According to r²SCAN+rVV10 on rev-vdW-DF2 geometries, an ordered monolayer of the phosphonic acid C11H26NO3P (R-PO(OH)2 → RPO3H* + H*, R = 11-aminoundecyl, H* on a surface anion) on bare m-ZrO2(-111) surface (4.51 molecules per nm², 2 per cell) (remark: this kind of calculation missed its lab check; such changes were mostly too negative; a proton has passed between the heads, so the equation gives their average form) has a change in work function on coating (the step in the vacuum level, with no band bending) of -1.16 eV.